First-principles data

With mBEEF, we obtain for ZrPt2In in Fm-3m a calculated band gap of 0.0 eV.

Calculations on ordered SnSe0.5S1.5 in R-3m (+1.2% (0001) biaxial strain) with HSE06 yield a calculated band gap of 1.6 eV.

Calculations on Sc2RhNi in P4/mmm with PBEsol+DMFT yield a calculated band gap of 0.0 eV.

With r2SCAN0, we obtain for chalcopyrite CuInSe2 in I-42d a calculated band gap of 1.8 eV. Measurements on it find a band gap of 1.04 eV (chalcopyrite, 300 K).